Task: estimate the HSE06 result for V_O near the a-La2O3/a-HfO2 interface (4-coordinated site (all La) in amorphous La2O3, 5.8 Å away from interface 2) (remark: one site in one model; the glass itself may hold the carrier; a lower electronic state wasn't relaxed; includes a wider rearrangement of the stack; not converged with the cell's size; this method missed its lab check).
Answer: trap energy E_T − E_V for the +1/0 transition, with respect to the a-La2O3 valence band 3.72 eV, E_C − E_t (+1/0, a-La2O3) 1.01 eV, trap energy E_T − E_V for the +1/0 transition, with respect to the a-HfO2 valence band 4.43 eV and E_C − E_t (+1/0, a-HfO2) 1.13 eV

Task: estimate the HSE06 result for O vacancy with added F near the amorphous La2O3/amorphous SiO2 interface (distance from interface 1 into the amorphous La2O3: 1.8 Å) (remark: one site in one model; the glass itself may hold the carrier; a lower electronic state wasn't relaxed; includes a wider rearrangement of the stack; this method missed its lab check).
Answer: trap energy E_T − E_V for the +1/-1 transition, with respect to the a-La2O3 valence band 4.33 eV